Simulation summary

Compound & Space group & System & Theory & Remark & Result \\
\hline
tetragonal GaZn$_{2}$Rh$_{4}$Hf & P4/mmm, No. 123 & V$_{Hf}^{×}$ center, 32-atom cell, μ$_{i}$ = μ$_{i}$(pure element) & r²SCAN+SOC & doubtful: it includes the strain energy of another functional's geometry & energy of formation 4.98 eV \\
trigonal ZnCd$_{5}$Se$_{6}$ & P31m, No. 157 & (10$\bar{1}$0) surface plane, thickness t = 12.8 Å & DFT (LDA) & - & ionization energy 5.93 eV \\